Ag (space group Fm-3m), (775) surface, unreconstructed, vicinal to (111); r2SCAN+rVV10 on rescaled PBEsol geometries (remark: not checked against measurements); vacuum work function: 4.38 eV [experimental value: Ag (fcc, Fm-3m): work function = 4.26 eV]
gaseous C2F5, name: pentafluoroethyl radical; ωB97M-V//ωB97X-D3(BJ); AIE: 9.14 eV; EA_adiab: 1.94 eV